orthorhombic AlBaMg (Pnma) by r²SCAN -> states at the Fermi level 0.99 per eV per atom